First-principles data

[rev-vdW-DF2] atomic fluorine on Pd(111), 1.7 F atoms/nm², most stable site: z(F) − z(top atoms of clean surface) = 1.53 Å, closest fluorine–palladium contact distance = 2.25 Å, atoms-in-molecules (AIM) charge of fluorine = -0.60 e